Simulation summary

Q: What does r²SCAN+rVV10 give for WNb$_2$S$_2$Se$_4$ in P3m1?
A: The cell volume per atom is 21 Å³/atom.